First-principles data

We ran r²SCAN on 6H-SiC(0001) contacted by Hf₂Pd and found that its interfacial energy σ is 1.25 J m⁻².